DFT results

Crystal	Space group	Case	Method	Total spin magnetic moment of the cell [Bohr magnetons]	Maximum atom-resolved spin moment [Bohr magnetons]
BaLaZnNbO$_6$	P1, triclinic	F substitutional on O (FO) (site 3 of 6), 1/24 substitution	PBEsol	1	0.332